Calculated properties

| Crystal | System | Functional | Remark | Mean reaction energy per adsorbate for forming the adlayer from H₂O(g) and H₂(g), at 13.1 nm⁻² [eV] | Mean reaction energy per adsorbate for forming the adlayer from H₂O(g) and H₂(g), at 17.1 nm⁻² [eV] |
|---|---|---|---|---|---|
| OH adlayer on Al-terminated NiAl(100) | 1.0 nm² surface supercell | RPBE//rev-vdW-DF2 | not checked against measurements; the surface itself rearranges | -1.24 | -0.84 |